Relaxed structures from a DFT study of interstitial O near the interface of amorphous Al2O3 on amorphous In3GaZn2O8

They can include metastable forms and reference structures, such as a clean host or a free molecule. Learned potentials proposed many of the starting structures, and made any amorphous part.

A periodic cell (Al104Ga20In60O317Zn40, charge -2), relaxed in HSE06:
541
Lattice="11 11 0 -11 11 0 0 0 26.1985" pbc="T T T"
O 5.324 7.112 0.244
O -3.486 9.495 0.244
O 0.32 10.108 0.182
O 0.266 21.013 0.218
O 7.499 9.361 0.29
O -0.979 15.72 0.329
In -2.71 3.498 0.386
In -2.718 14.591 0.384
O -5.463 7.195 0.607
In 2.69 14.719 0.644
In 2.603 3.738 0.702
Zn -7.417 11.328 0.74
Zn -4.119 11.282 0.727
Zn 3.589 11.374 0.729
Ga -5.312 16.212 0.728
Zn 6.895 11.15 0.798
O -1.747 5.159 1.04
In 3.406 7.466 1.048
O -5.173 14.174 1.021
Ga -5.204 5.322 1.053
O 1.278 7.735 1.078
In -1.64 9.121 1.07
O 6.059 14.187 1.145
O -3.518 16.336 1.053
In 3.449 18.427 1.069
O 1.284 18.71 1.137
In -1.644 19.967 1.115
O 3.891 5.233 1.4
In 0.103 6.019 1.392
O 3.951 16.2 1.45
In 0.225 16.921 1.437
Zn 0.078 2.373 1.61
Zn 0.015 13.51 1.568
O -1.796 2.223 1.714
O -7.737 9.658 1.735
O 3.252 9.743 1.694
O -1.851 13.282 1.726
Zn -9.676 9.689 1.931
Zn 1.329 9.766 1.919
O -7.719 12.988 1.928
O 3.345 13.045 1.925
O 1.052 3.939 2.272
O 1.095 14.97 2.321
O -1.52 7.508 2.389
O -5.129 11.147 2.416
O -1.551 18.308 2.396
O 5.873 11.112 2.454
O 8.838 10.406 2.602
O -2.116 10.504 2.593
O -10.143 11.743 2.581
O 0.872 11.837 2.553
Zn -2.492 5.728 2.741
In -5.633 13.154 2.728
O -4.427 5.688 2.76
In 5.396 13.131 2.771
Zn -2.884 16.802 2.796
O -7.092 7.263 3.132
O 3.796 7.429 3.062
O -4.776 16.992 3.26
Zn 4.407 5.276 3.428
Zn 4.141 16.166 3.428
Zn -2.086 2.703 3.539
In 4.235 9.476 3.544
Ga 10.313 11.036 3.493
Ga -0.647 11.13 3.481
Ga -8.652 12.493 3.476
Ga 2.352 12.557 3.464
Zn -2.127 13.752 3.546
O 0.589 6.504 3.587
In -6.732 9.429 3.554
O 0.279 9.469 3.629
O 0.604 17.482 3.623
O 0.223 20.38 3.623
O -3.835 12.979 3.94
O -1.522 4.483 4.024
O 7.189 12.963 3.954
O -1.639 15.576 3.976
Ga -0.765 7.756 4.089
In -3.735 10.718 4.122
Ga -0.798 18.666 4.113
O -4.851 8.936 4.175
In 7.266 10.726 4.199
O -6.26 14.455 4.205
O 4.766 14.502 4.193
In 0.709 4.452 4.291
Zn 2.342 7.095 4.287
O -7.513 11.291 4.316
O 3.512 11.358 4.305
In 0.639 15.422 4.32
Zn 2.337 18.089 4.303
O 6.028 9.084 4.446
O -0.967 1.432 4.606
In -4.543 6.914 4.571
O -0.954 12.505 4.615
O 2.769 5.274 4.789
O 2.683 16.259 4.846
O 1.78 2.56 4.873
In 6.43 7.094 4.93
O 1.787 13.576 4.897
O -2.432 7.141 4.982
O -2.437 18.196 5.093
O -8.042 8.678 5.237
O 2.955 8.676 5.284
Zn 1.21 9.489 5.381
Zn 1.195 20.463 5.363
O -2.178 10.172 5.59
O 8.827 10.171 5.644
In -4.666 13.892 5.618
In 6.345 13.893 5.628
O -4.109 5.003 5.68
O -0.149 8.108 5.881
O -4.14 15.993 5.874
O -0.121 19.068 5.896
In -2 4.988 6.044
Zn -6.654 11.496 6.034
O -4.647 11.475 5.977
Zn 4.373 11.516 6.037
In 3.174 3.826 6.126
O 6.406 11.576 6.051
In -2.051 15.999 6.062
In 3.146 14.864 6.202
O 0.152 4.882 6.261
O -5.801 6.944 6.259
O 0.079 15.832 6.276
Zn 1.189 1.574 6.521
In -1.829 12.037 6.48
In 9.164 12.053 6.495
Zn 1.195 12.579 6.529
O 5.198 6.99 6.568
O -6.447 13.373 6.637
O 4.544 13.401 6.625
O -2.845 2.971 6.759
In -2.113 8.406 6.805
O -2.857 13.907 6.76
O -9.822 10.635 6.857
O 1.207 10.645 6.881
In -2.045 19.432 6.906
Zn 0.402 6.592 7.056
In -7.096 8.24 7.114
Zn 0.384 17.548 7.072
In 3.841 8.327 7.193
Zn -5.116 5.476 7.305
O -0.373 2.021 7.49
O -0.364 12.948 7.534
Zn -5.152 16.411 7.463
O -1.626 6.426 7.63
O -6.671 10.27 7.602
O 4.338 10.349 7.64
O 2.146 2.837 7.714
O -1.616 17.409 7.684
O 2.14 13.837 7.75
O 1.77 7.781 7.91
O 1.806 18.733 7.871
O -3.805 8.734 7.96
O 7.231 8.783 8.038
In -4.551 10.752 7.986
In 6.463 10.782 8.035
O 4.191 15.724 8.078
O 4.174 4.672 8.188
Ga 0.93 9.491 8.249
Ga 0.963 20.446 8.209
O -2.634 11.539 8.397
O 8.386 11.584 8.429
In -6.997 13.535 8.71
In 4.02 13.555 8.705
O -0.815 9.168 8.825
O -0.787 20.124 8.78
O -4.153 4.835 8.917
O -5.046 12.689 8.94
In -3.213 13.746 8.858
In 7.799 13.791 8.851
O 5.972 12.741 8.951
O -4.149 15.754 9.045
In 0.398 2.999 9.095
In 0.382 13.987 9.112
Zn -2.338 5.6 9.237
O -6.609 8.003 9.212
O 4.333 8.114 9.315
Zn -2.349 16.569 9.275
O -1.537 3.844 9.708
O -1.537 14.812 9.711
In -4.436 8.133 9.848
O -9.156 9.625 9.83
In -7.022 10.083 9.844
Zn 2.263 18.501 9.822
Zn 2.292 7.535 9.854
In 6.542 8.175 9.907
O 1.828 9.686 9.857
In 3.967 10.162 9.902
O -7.726 12.034 9.959
O 3.268 12.117 10.024
In 4.813 16.231 10.035
In 4.825 5.159 10.142
O -4.917 10.151 10.176
O 6.083 10.215 10.215
In -1.722 11.067 10.176
In 9.269 11.108 10.22
O -0.104 1.308 10.342
Ga -0.86 19.048 10.335
O 1.811 3.755 10.401
O -2.492 7.196 10.407
Ga -0.847 8.063 10.361
O -0.137 12.32 10.388
O 1.809 14.753 10.394
O -2.507 18.194 10.417
O 0.514 17.91 10.642
O 0.534 6.934 10.657
Zn -9.46 11.424 10.659
Zn 1.51 11.444 10.706
O 4.618 14.29 10.717
O -6.394 14.211 10.768
Zn -5.037 12.62 10.936
O -3.026 12.653 10.892
O 7.978 12.701 10.908
Zn 5.971 12.707 10.951
O 3.205 6.312 11.085
O -5.001 6.521 11.131
O 3.197 17.316 11.054
O 5.992 6.528 11.159
O -1.167 9.517 11.541
O -1.167 20.516 11.513
Ga -8.038 13.797 11.592
Ga 2.984 13.784 11.561
In 1.412 16.314 11.845
In -1.775 2.996 11.876
In 1.413 5.335 11.854
In -1.765 13.944 11.863
O -7.283 9.524 12.013
O 3.705 9.571 12.049
Zn -3.145 17.389 12.149
Zn -3.156 6.423 12.152
In -6.532 7.476 12.294
In 4.462 7.519 12.296
O -8.905 12.328 12.315
O 2.101 12.331 12.339
O -0.148 4.004 12.436
O -0.16 14.993 12.431
O -3.054 4.556 12.61
O -3.053 15.524 12.603
O -4.791 8.527 12.746
O 6.211 8.585 12.706
O -5.654 12.196 12.703
O 5.332 12.261 12.702
Zn -5.488 10.314 12.812
Zn 5.511 10.373 12.793
O 2.898 15.114 12.842
O 2.884 4.124 12.865
O -0.974 1.429 13.319
Ga -1.09 8.972 13.323
O -0.972 12.411 13.328
Ga -1.097 19.968 13.299
O -2.317 7.587 13.514
O -2.333 18.591 13.5
Ga 0.845 1.456 13.617
Ga 0.845 12.444 13.632
In -8.546 9.447 13.659
In 2.455 9.466 13.697
O 0.608 19.395 13.735
O 0.615 8.4 13.758
O 0.87 5.694 13.998
O 3.406 7.543 14.022
O 0.868 16.684 13.988
O 3.388 18.521 14.007
Al -0.043 4.235 14.162
Ga -5.106 13.027 14.216
Ga 5.894 13.059 14.232
O -5.336 14.871 14.243
Al -0.041 15.219 14.155
Al -3.48 4.223 14.289
O 5.677 14.901 14.253
Al -3.49 15.197 14.279
Zn 3.831 4.471 14.405
Zn 3.83 15.453 14.391
O -3.302 13.403 14.466
O 7.703 13.427 14.473
In -3.885 8.502 14.612
In 7.103 8.533 14.584
O -9.648 10.964 14.57
O 1.338 10.964 14.611
O -4.656 10.446 14.697
O 6.36 10.492 14.671
O 0.958 13.899 14.741
O 0.941 2.903 14.751
O -1.586 9.932 14.844
O 9.412 9.946 14.813
Al 0.733 18.093 14.939
O -1.561 4.509 15.023
Al 0.738 7.098 14.959
O -1.559 15.488 15.021
In -1.861 12.08 15.223
In 9.14 12.097 15.219
O -3.733 16.683 15.346
O -3.732 5.696 15.367
O -7.956 9.371 15.724
O 3.05 9.381 15.754
O -0.814 18.262 15.839
O 4.042 5.773 15.931
O -0.807 7.256 15.867
Al -7.385 7.617 15.855
Al 3.625 7.634 15.875
O -5.398 7.663 15.949
O 5.612 7.674 15.934
O -5.759 12.565 15.939
O 4.028 16.759 15.913
Al -2.04 16.966 15.926
Al -2.041 5.97 15.955
O 5.242 12.583 15.95
O 1.913 6.882 16.217
O 1.898 17.868 16.21
O 3.005 3.546 16.309
Al -1.243 8.96 16.323
Al -9.186 10.529 16.276
Al 1.811 10.525 16.322
Al -4.858 11.057 16.312
Al 6.151 11.079 16.297
O 3.007 14.522 16.302
Al -1.253 19.968 16.291
Al -5.253 5.836 16.398
Al 5.764 5.854 16.393
Al 1.217 2.669 16.517
Al 1.228 13.646 16.506
O -2.936 8.458 16.629
O 8.058 8.483 16.597
O -0.622 2.095 16.685
O -0.607 13.068 16.665
Al 2.352 16.185 16.709
Al 2.38 5.22 16.751
O -3.172 11.389 16.791
O 7.831 11.42 16.791
O -8.973 12.157 16.884
O 2.041 12.152 16.915
O 0.265 20.727 16.926
O 0.271 9.706 16.974
Al -6.464 13.87 16.961
Al 4.517 13.853 17.003
O 0.639 15.321 17.009
O 0.656 4.339 17.069
O -5.266 15.178 17.215
O 5.714 15.172 17.241
O 5.484 9.848 17.349
Al -1.244 3.589 17.418
O -5.529 9.832 17.39
Al -1.208 14.595 17.358
O -2.126 5.167 17.528
Al -4.488 8.26 17.486
Al 6.513 8.288 17.471
O -2.107 16.171 17.502
O -2.95 13.885 17.761
O 8.027 13.899 17.837
O -7.183 7.742 17.856
O 3.855 7.763 17.893
O -4.376 17.406 17.949
O -4.399 6.397 17.964
Al -3.752 4.468 18.121
Al -3.717 15.454 18.069
O -8.442 10.264 18.191
O 2.553 10.261 18.214
Al -6.952 9.398 18.324
Al 4.077 9.441 18.329
Al -3.097 12.247 18.331
Al 7.879 12.244 18.354
O -6.822 13.04 18.446
O 2.542 5.35 18.506
O 4.163 13.021 18.495
O 2.52 16.306 18.462
Al 0.841 9.626 18.723
Al -8.489 12.146 18.71
Al 0.805 20.633 18.667
O 1.407 2.596 18.823
Al 2.499 12.142 18.769
O 1.415 13.612 18.827
Al 2.675 17.967 18.957
Al 1.083 4.404 19.095
Al 2.775 6.995 19.066
O -4.556 11.624 19.127
O 6.428 11.639 19.148
Al 1.087 15.388 19.122
O -0.826 3.511 19.198
O 1.348 8.002 19.225
O -4.219 8.54 19.231
O 6.799 8.568 19.211
O -0.816 14.518 19.152
O 1.303 19.018 19.155
O -0.84 9.117 19.314
O -0.877 20.102 19.257
O -0.002 5.775 19.445
O -1.693 11.917 19.355
O 9.303 11.898 19.352
O 0.013 16.78 19.413
Al -0.144 1.866 19.536
Al -0.138 12.895 19.546
O -10.243 11.222 19.552
O 0.764 11.264 19.552
Al -3.817 6.82 19.694
Al -3.819 17.866 19.662
O -3.472 15.676 19.82
O -3.516 4.771 19.874
Al -0.358 7.454 19.921
Al -5.958 12.541 19.946
Al -1.582 16.05 19.929
Al -0.367 18.452 19.898
Al -1.595 5.064 19.974
O -2.107 6.836 20.035
Al 5.021 12.528 20.01
O -2.112 17.813 20.012
O -6.525 9.362 20.11
O 4.502 9.543 20.051
Al 9.433 10.362 20.239
Al -4.671 9.996 20.262
Al 6.292 9.996 20.28
Al -1.553 10.394 20.261
O -7.684 11.883 20.368
O 3.29 11.897 20.472
O 3.395 17.784 20.55
O 3.48 6.774 20.679
O 5.964 6.323 20.836
O 1.765 4.35 20.924
O -5.109 6.408 20.858
O -5.13 13.82 20.939
O -3.077 10.223 21.024
O 7.921 10.218 21.023
O 5.878 13.881 20.95
O 1.765 15.363 20.957
Al -4.767 15.572 21.206
O 0.366 1.908 21.276
Al -6.218 7.785 21.278
O -5.488 11.355 21.337
O 0.396 12.979 21.286
Al 6.096 15.669 21.329
O 5.59 11.413 21.409
O -8.979 9.833 21.529
O 1.926 9.84 21.477
Al 3.688 10.371 21.485
Al -7.261 10.492 21.457
Al -10.109 11.196 21.471
Al 0.903 11.27 21.473
O -1.186 4.654 21.649
O 0.09 7.441 21.636
O -1.141 15.631 21.59
O 0.121 18.441 21.604
Al 2.89 5.483 21.713
Al 4.905 7.514 21.699
O 10.35 10.399 21.723
O -0.661 10.51 21.745
Al 2.909 16.52 21.674
O -4.871 8.796 21.916
O 6.143 8.799 21.913
Al 1.29 3.109 22.081
Al 1.259 14.178 22.185
O 4.34 15.599 22.222
O 4.271 4.541 22.29
Al -4.528 12.633 22.294
Al 6.503 12.739 22.251
Al 1.613 8.219 22.368
Al 1.656 19.17 22.382
Al 0.073 5.79 22.545
O 3.546 8.53 22.534
Al 0.081 16.776 22.526
O -7.416 8.285 22.565
Al -3.506 9.601 22.619
Al 7.515 9.601 22.615
O -2.896 13.283 22.636
O 8.151 13.325 22.69
O -3.812 15.856 22.714
O -3.86 4.873 22.841
O 1.853 6.382 22.828
O 1.853 17.347 22.813
O -8.344 13.343 22.934
Al -2.207 4.133 23.006
O 2.698 13.51 23.05
Al -2.165 15.148 22.957
O 0.628 4.087 23.349
O -7.104 10.897 23.262
O 3.929 10.988 23.274
O 5.022 6.781 23.445
O -2.082 8.947 23.441
Al -0.63 10.068 23.428
O -10.066 11.387 23.42
O 0.985 11.477 23.407
O 0.552 15.143 23.437
O -2.098 19.892 23.45
Al -0.61 20.974 23.419
O -4.068 11.064 23.503
Al -6.96 14.297 23.496
Al 4.14 14.407 23.522
O 7.058 11.105 23.561
O -5.549 13.246 23.632
O -1.248 5.936 23.75
O 5.567 13.339 23.668
O -1.298 16.914 23.672
O 0.662 8.869 23.835
Al -8.433 11.827 23.875
Al 2.606 11.93 23.858
O 0.685 19.793 23.851
Al -4.64 16.771 23.992
O -6.047 6.448 24.09
Al -4.495 5.788 24.245
Al -6.924 7.911 24.203
Al 4.069 8.109 24.164
Al 8.468 12.436 24.219
Al -2.425 12.656 24.248
Al -5.661 10.821 24.296
Al 5.391 10.922 24.279
Al -1.82 7.433 24.386
Al -1.878 18.359 24.385
O -1.704 14.34 24.509
O -1.663 3.393 24.607
O 9.77 11.283 24.556
O -1.207 11.383 24.559
O 5.37 9.202 24.749
O -3.597 18.058 24.719
O -3.511 7.165 24.814
O -5.687 9.112 24.787
Al 0.077 3.793 24.978
O -5.01 15.513 25.134
Al 0.024 15.042 25.175
O 2.748 8.102 25.286
Al 0.492 11.675 25.348
O -7.229 14.164 25.253
O 4.094 14.38 25.299
O 2.754 19.048 25.343
Al 0.46 0.537 25.362
O -8.729 11.494 25.538
O 2.318 11.668 25.53
Al -5.4 13.596 25.499
O -4.381 4.654 25.599
Al 0.937 8.467 25.589
O 7.458 12.78 25.638
O -3.583 12.865 25.607
Al 5.719 13.579 25.6
Al 0.937 19.375 25.612
Al 6.472 8.194 25.727
O 0.406 2.259 25.845
O -0.818 7.832 25.766
Al -4.519 8.253 25.801
O -5.844 11.73 25.807
O 5.197 11.769 25.834
O -0.843 18.755 25.752
O 0.435 13.375 25.855
O 1.416 16.008 25.932
O 1.004 4.894 25.995
